Task: estimate the optB88-vdW//rev-vdW-DF2 result for the reaction MoO(acac)2* → MoO(acac)* + acac* on Mo(321) (acac: acetylacetonate) (remark: the same calculation in rev-vdW-DF2 missed its lab check).
Answer: activation barrier from the adsorbed reactant 0.74 eV

Task: estimate the rev-vdW-DF2 result for H2(a) → 2 H(a) over Ru(0001) predosed with H to 13.8 atoms/nm² (1.02 nm² of surface per periodic cell) (remark: this method missed its lab check on clean surfaces' barriers).
Answer: activation barrier from the adsorbed reactant 0.01 eV, reverse activation barrier from the separately adsorbed products 0.78 eV, energy of the transition state relative to the gas-phase reactant -0.23 eV and energy of the transition state less that on the clean surface, both relative to the gas 0.26 eV